Simulation summary

ZnSn3O4 (P4mm) was studied in LDA (remark: doubtful: it includes the strain energy of another functional's geometry), where its formation energy equals -1.45 eV per atom.
aluminum vanadate (Cmmm) was studied in PBEsol, where its formation energy equals -2.61 eV per atom.
Within LDA, TaNbSe5 (Pm) (remark: doubtful: it includes the strain energy of another functional's geometry) is found to have a formation energy of -0.38 eV per atom.
Within PBEsol, Ba₄Co₂P₃Cl₃ (C2/m) is found to have a formation energy of -1.15 eV per atom.